DFT results

Crystal, Symmetry, Case, Functional, Remark, Result
tetragonal barium copper tin germanide BaCuSn2Ge, #107, -, SevenNet-0 (machine-learned potential), -, bulk elastic modulus 50 GPa
tetragonal ordered In0.5Al0.5Sb, #115, +0.8% equibiaxial strain in (001), r2SCAN meta-GGA, -, E(ε) − E(0) 0.936 meV/atom; mean biaxial stress (tension positive) 0.580 GPa
Ru2Pt3, R-3m, -, r2SCAN meta-GGA, -, density of states within about 0.2 eV of the Fermi energy 0.994 states/eV per atom
hexagonal BrF2Na, #194, -, HSE06 hybrid DFT, -, calculated Eg 3.2 eV
trigonal C2NTi3, #164, +1.6% uniaxial strain parallel to [1-100], GFN1-xTB (tight binding), without LO-TO splitting, top zone-centre optical mode 554 cm⁻¹
cubic FeNbO6PbSr, #216, -, revTPSS, not the ground state, maximum local spin moment 4.026 μ_B
tetragonal GeSi2Zr, #139, with the lattice vectors of ZrGa2Ge, r2SCAN meta-GGA, -, "mean nearest-neighbor separation 2.734 Å; ⟨dNN⟩ (Si site, 12-fold coordination) 2.924 Å"
rhombohedral barium magnesium telluride BaMgTe2, #160, -, PET-MAD-S 1.6 (machine-learned potential), -, elastic tensor component C44 24.10 GPa; Poisson's ratio νH in the Hill approximation 0.272; polycrystalline longitudinal elastic wave velocity vl 3.711 km s⁻¹; shear sound speed (polycrystalline) 2.077 km s⁻¹; Debye temperature from elastic constants 212.6 K
trigonal CN4Ta3Ti2, #156, -, DFT (PBEsol), -, density of states within about 0.2 eV of the Fermi energy 0.547 states/eV per atom; spin polarization around the Fermi energy 5.13 %; G_Hill 186.5 GPa; VRH Young's modulus 465.7 GPa; elastic tensor component C11 584.1 GPa; elastic tensor component C12 179.7 GPa
Ti5Ga, Cmmm, +1% uniaxial strain along [001], SevenNet-0 (machine-learned potential), doubtful: it relaxed to a cell whose proportions differ from the given one's by over 8%, lowest zone-center optical phonon frequency (negative if imaginary) 87.02 cm⁻¹
tetragonal Ba4BiOP, #107, -, rMGGAC, -, hole effective mass (harmonic mean over directions) 0.372 m₀
InGa2AlAs4, P-4m2, -, PBEsol on HSE06 bands with spin–orbit coupling, -, "300 K electron mobility averaged over x, y and z 6192 cm2/V·s; 300 K electron mobility parallel to the basal plane 6121 cm2/V·s; electron mobility parallel to c at room temperature 6333 cm2/V·s; μp at room temperature (isotropic average) 329.4 cm2/V·s; hole drift mobility μp (⊥ c, T = 300 K) 359.2 cm2/V·s; μh (∥ c, 300 K) 270.0 cm2/V·s"
hexagonal intermetallic MgZn5, #187, with the lattice vectors of MgAl5, DFT (PBEsol), -, ρλ figure of merit for c-axis transport 6.826 10⁻¹⁶ Ω m²
tetragonal La4P3Se, #139, -, DFT (PBEsol), -, mean atomic volume 27 Å^3/atom
trigonal AsGa2InSb2, #156, -1.5% equibiaxial strain in (10-10), r2SCAN meta-GGA, without LO-TO splitting, top zone-centre optical mode 228 cm⁻¹
monoclinic CdSSeTe4Zn5, #8, -, DFT (PBEsol), -, bulk elastic modulus 53 GPa